At the r2SCAN meta-GGA level, Cs<sub>2</sub>H<sub>6</sub>TeO<sub>6</sub>Cl<sub>2</sub> (P2<sub>1</sub>/c) shows a rigidity modulus of 9.0 GPa, an elastic modulus of 23.3 GPa, a Poisson's ratio of 0.29, a D<sub>calc</sub> of 3.55 g cm⁻³, a hydrostatic bulk modulus of 18.9 GPa and a universal anisotropy of 0.57.
At the r2SCAN meta-GGA level, the Y-Ru-Ag compound Y<sub>6</sub>Ru<sub>2</sub>Ag (Immm) shows a number of 4d electrons per yttrium atom in filled states of 2.0, an occupied Y 4d band centre relative to E<sub>F</sub> of -1.56 eV, a number of 4d electrons per ruthenium atom in filled states of 7.6, an occupied Ru 4d band centre relative to E<sub>F</sub> of -2.04 eV, a number of 4d electrons per silver atom in filled states of 9.7 and an occupied Ag 4d band centre relative to E<sub>F</sub> of -4.99 eV.
According to HSE06 hybrid DFT, lanthanum manganese bromide (La<sub>6</sub>MnBr<sub>10</sub>) (P-1) has a calculated E<sub>g</sub> of 0.85 eV.
At the r2SCAN+rVV10 level, iron indium selenide (FeIn<sub>2</sub>Se<sub>4</sub>) (I-4) shows a net spin moment of 0.00 Bohr magnetons per atom.
At the r2SCAN+U level, Mn<sub>2</sub>Ca<sub>3</sub>Si<sub>4</sub>O<sub>14</sub> (C2/c) shows a magnetic polarization J of 0.34 T.
According to r2SCAN+rVV10, rubidium thulium tin bromide (RbTmSnBr<sub>6</sub>) (P312) (remark: 4f levels left out) has a calculated minimum direct band gap of 3.75 eV, a calculated fundamental gap including spin–orbit effects of 3.49 eV and a calculated lowest direct bandgap including spin-orbit interaction of 3.49 eV.
At the r2SCAN meta-GGA level, nickel ruthenium germanide (NiRuGe<sub>4</sub>) (I4/mcm) shows an orbital-resolved DOS at E<sub>F</sub> for Ni 3d (eV⁻¹ per Ni atom) of 0.57, an orbital-resolved DOS at E<sub>F</sub> for Ru 4d (eV⁻¹ per Ru atom) of 0.55, an orbital-resolved DOS at E<sub>F</sub> for Ge 4s (eV⁻¹ per Ge atom) of 0.039 and an orbital-resolved DOS at E<sub>F</sub> for Ge 4p (eV⁻¹ per Ge atom) of 0.21.
According to r2SCAN meta-GGA, AgC<sub>3</sub>O<sub>5</sub>N<sub>5</sub> (P2<sub>1</sub>/c) has an E<sub>hull</sub> of 906 meV per atom, a cohesive energy of 4.39 eV/atom and a D<sub>calc</sub> of 2.73 g cm⁻³.
According to r2SCAN+rVV10 shifted to the HSE06 gap, Rb<sub>7</sub>H<sub>5</sub>Se (Cmcm) has a direct absorption edge (α = 1 μm⁻¹) of 3.09 eV, a calculated absorption threshold measured from the band-gap energy of 0.05 eV, a direct absorption edge (α = 10 μm⁻¹) of 3.83 eV, a 589 nm absorption coefficient due to k-conserving transitions of 0.00 per μm and an ideal solar conversion efficiency of a 0.5 micron thick PV cell without phonon-assisted absorption of 2.3 %.
According to r2SCAN meta-GGA, lenaite (FeAgS<sub>2</sub>) has a m<sub>h</sub> (∥ ab) of 0.96 m0 and a hole effective mass along the c axis of 1.5 m0.
At the r2SCAN meta-GGA level, the Hf-Zr-Pt-Cu compound HfZrPtCu (Amm2) shows a resistivity–mean free path product along the worst axis of 21.8 ×10⁻¹⁶ Ω m² and a spin polarization of the current of 1 %.
At the r2SCAN+rVV10 shifted to the HSE06 gap level, C<sub>5</sub>H<sub>8</sub>NO<sub>3</sub>PS (P2<sub>1</sub>/c) shows a refractive index at 589 nm for light polarized at 5° to a of 1.65, a b-axis refractive index at 589 nm of 1.82 and a RI at 589 nm (close to the ab-plane normal) of 1.88.
According to HSE06 hybrid DFT, lithium thallium manganese bromide (LiTl<sub>3</sub>Mn<sub>2</sub>Br<sub>9</sub>) (P-3m1) has a largest magnitude of the magnetisation integrated over one Mn-centred atomic sphere of 4.29 Bohr magnetons.
According to r2SCAN meta-GGA, the 193Ir Mössbauer spectrum of La-Ir-In compound LaIrIn (Pnma) has an Ir isomer shift relative to Ir metal of 1.00 mm/s.
At the r2SCAN+rVV10 level, C13H15FN2O2 (C2/c) shows a number of 2p electrons per carbon atom in filled states of 2.7, a mean energy of the filled carbon 2p states measured from the valence band edge of -5.06 eV, a number of 1s electrons per hydrogen atom in filled states of 0.6, a mean energy of the filled hydrogen 1s states measured from the valence band edge of -6.49 eV, a number of 2p electrons per oxygen atom in filled states of 5.0 and a mean energy of the filled oxygen 2p states measured from the valence band edge of -4.01 eV.
According to r2SCAN meta-GGA, rubidium hafnium oxide (Rb<sub>2</sub>Hf<sub>6</sub>O<sub>13</sub>) (C2/m) has a nearest-neighbour Hf–O distance of 1.92 Å and a nearest-neighbour Rb–O distance of 2.86 Å.
At the r2SCAN+rVV10 level, C<sub>6</sub>H<sub>14</sub>Bi<sub>2</sub>I<sub>8</sub>N<sub>2</sub>O<sub>4</sub>S<sub>2</sub> (P2<sub>1</sub>) shows an average Bader charge of N of -1.12 e, an average Bader charge of H of 0.35 e, an average Bader charge of Bi of 1.19 e, an average Bader charge of C of 0.64 e, an average Bader charge of O of -1.24 e and an average Bader charge of S of -0.01 e.
According to HSE06 hybrid DFT, terbium titanium oxide (Tb<sub>2</sub>TiO<sub>5</sub>) (Pnma) (remark: 4f levels left out) has a calculated minimum direct band gap of 5.28 eV.
According to r2SCAN+rVV10, C<sub>18</sub>H<sub>6</sub>Mg<sub>3</sub>O<sub>12</sub> (R-3) has an average volume per atom of 9.5 Å³ per atom.
According to r2SCAN meta-GGA, the Mg-Zr-Ga-Al compound MgZrGaAl (Pmmm) has a rigidity modulus of 72.2 GPa, an elastic modulus of 172 GPa, a Poisson's ratio of 0.19, a D<sub>calc</sub> of 4.89 g cm⁻³, a hydrostatic bulk modulus of 92.1 GPa and a universal anisotropy of 0.05.
According to r2SCAN+rVV10, GaBa<sub>2</sub>SiP (P2<sub>1</sub>/m) has a calculated E<sub>g</sub> of 0.12 eV.
At the r2SCAN meta-GGA level, yttrium copper germanide (Y<sub>3</sub>Cu<sub>2</sub>Ge<sub>4</sub>) (C2/m) shows an elastic stiffness C46 of -5.7 GPa.
According to r2SCAN meta-GGA, BaCa2MoN4 (Pbca) has a Mo quadrupolar coupling constant C<sub>Q</sub> (absolute value) of 1.50 MHz and a highest pure quadrupole resonance frequency of molybdenum of 0.438 MHz.
According to r2SCAN meta-GGA, KZn3(CO3)4 (R32) has a resistivity–mean free path product along the worst axis of 106 ×10⁻¹⁶ Ω m² and a spin polarization of the current of -100 %.